First-principles data

At the mBEEF level, Ta3Nb (space group Cmcm) (+3.38% shear strain between [001] and [100]) shows a computed VBM–CBM gap of 0.00 eV.
According to hybrid DFT (HSE06), Tl3TeO3F3 (space group R3) has a computed VBM–CBM gap of 4.19 eV.
At the hybrid DFT (HSE06) level, Pb2CdSnS4 (space group R3m) shows a computed VBM–CBM gap of 0.89 eV.
According to DFT (r2SCAN), FrCrS2 (space group R-3m) (spins up-up-down-down) has a computed VBM–CBM gap of 1.60 eV.